Simulation summary

c-elemental silicon, interstitial Al, charge +2, spin 1/2, about Td symmetry, nucleus: Si with 4 Si at 2.35 to 2.36 Å, 4.85 Å from the atom with the most spin, mean of 4 alike by PBEsol on HSE06 geometries (remark: another electronic state than HSE06's; not a gapped ground state in this method; the isotropic part lacks core polarization) → ²⁹Si isotropic hyperfine coupling constant -0.12 MHz, anisotropic HF interaction constant b for ²⁹Si (defined by A∥ = a + 2b) 0.10 MHz
4H-carborundum, interstitial Ti, 4H polytype, charge 0, spin 1, about Cs symmetry, nucleus: Si with 4 C at 1.79 to 1.99 Å and 1 Ti at 2.22 Å, 2.22 Å from the atom with the most spin, mean of 2 alike by DD-PBE0 on HSE06 geometries (remark: the ground state is unsure; the isotropic part lacks core polarization) → ²⁹Si isotropic hyperfine coupling constant -5.95 MHz, anisotropic HF interaction constant b for ²⁹Si (defined by A∥ = a + 2b) -2.56 MHz
beta-Si3N4 (P63/m), Mn on Si's site, charge +1, spin 1, about Cs symmetry, nucleus: Si with 4 N at 1.72 to 1.77 Å, 3.11 Å from the atom with the most spin, mean of 2 alike by DD-PBE0 on HSE06 geometries (remark: the isotropic part lacks core polarization) → ²⁹Si isotropic hyperfine coupling constant -6.16 MHz, anisotropic HF interaction constant b for ²⁹Si (defined by A∥ = a + 2b) -1.01 MHz